First-principles data

compound; symmetry; method; result; experiment
BaWO4; P2_1/c; r²SCAN shifted to the HSE06 gap; "refractive index n in the crystallographic c direction at λ = 589 nm 2.05; RI (589 nm, ⊥ bc plane) 2.08; refractive index n along [010] at λ = 589 nm 2.12"; BaWO4 (tetragonal, I41/a): refractive index = 1.8405 (single crystal, at 589 nm, along c, 298 K), refractive index = 1.8426 (single crystal, at 589 nm, in the basal plane, 298 K)
LaNiP; P63/mmc; DFT (r2SCAN); B0 114 GPa; -
C12H24CdCl6N4O2; P-1; r²SCAN+SOC; "spin-splitting energy ΔE (VB) 0.00 meV; valence-band spin-splitting strength αv 0.00 eV Å; conduction-band spin splitting Δc 0.00 meV; SOC-induced spin-splitting parameter α (conduction band) 0.00 eV Å"; -
Sc5PdCu4; P4/mmm; DFT (r2SCAN); "mean net atomic charge of Sc from Bader analysis 1.51 e; mean net atomic charge of Pd from Bader analysis -1.64 e; mean net atomic charge of Cu from Bader analysis -1.48 e"; -
ZrTi4S8; R-3m; DFT (r2SCAN); atomic volume 18.9 Å3/atom; -
Sr10(AsO4)6S; P-3; hybrid DFT (HSE06); calculated E_gap 4.18 eV; -
ordered Ba0.25Ca0.75Pd2; P3m1; DFT (r2SCAN); "real part of the dielectric function at 633 nm 2.2; imaginary part of the relative permittivity at 633 nm 19"; -
CsBa2UO5; Immm; r²SCAN+U; "magnitude of the Ba quadrupole coupling constant 55.9 MHz; highest Ba NQR frequency 28.3 MHz"; -
Sc3SeS3; I4_132; DFT (r2SCAN); DOS at the Fermi level 0.38 per eV per atom; -
YMg2Cu4; I4/mmm; DFT (r2SCAN); "400–700 nm absorption cross section per volume of a sphere in water in the small-particle limit 19 μm²/μm³; 700–1350 nm absorption cross section per volume of a sphere in water in the small-particle limit 3.7 μm²/μm³"; -
Y2Cu2Sb; P4/mbm; DFT (r2SCAN); "unscreened Drude ħω_p 3.01 eV; lowest principal unscreened plasma frequency 2.59 eV; energy of the lowest plasmon mode 14.40 eV; αs (opaque sample) 45 %; visible light transmittance of a 10 nm film 23 %; bandwidth of hyperbolic dispersion 0.00 eV"; -
Ti3TaSe8; R-3m; r²SCAN+rVV10; atomic volume 22.7 Å3/atom; -
C15H10Cl2N2O2; P-1; r²SCAN+rVV10 shifted to the HSE06 gap; "calculated absorption onset relative to the band gap 0.00 eV; energy at which direct absorption first reaches 10 per micrometre 2.80 eV; direct absorption coefficient at 589 nm 0.00 per μm; ideal solar cell efficiency η (thickness L = 0.5 μm, direct absorption) 7.0 %"; -
Zr5Si3N; P6_3/mcm; DFT (r2SCAN); "stiffness matrix element C11 321 GPa; stiffness matrix element C12 90.8 GPa; stiffness matrix element C13 79.4 GPa; stiffness matrix element C33 283 GPa; stiffness matrix element C44 103 GPa"; -
SrYPuO6; P-31c; DFT (r2SCAN); magnetization M 0.11 μ_B/atom; -
Mg4CuAg2; R-3m; DFT (r2SCAN); atomic volume 19.0 Å3/atom; -